First-principles data

Compound & Case & Theory & Remark & Relative energy vs. surface Cl [eV] \\
\hline
subsurface interstitial Cl under the Ni-terminated δ-Ni2Si(100) surface & a, b, c labelled so that b < a < c, 1.9 Cl atoms per square nanometre, most stable site 2.15 to 4.3 Å beneath the surface & rev-vdW-DF2 & this method missed its lab check on pure metals; a whole plane shifted sideways, so it may depend on the slab's size; metastable, as a structure with a displaced host atom lies over 1 eV lower & 7.38 \\